- manganese aluminum (MnAl) [#221], +2.4% biaxial strain in the (001) plane: DFT-HSE06 magnetic moment 1.83 μ_B/atom
- VAlCl4I2 [#12], on the lattice of VCrCl4I2: r2SCAN+rVV10 magnetic moment 0.25 μ_B/atom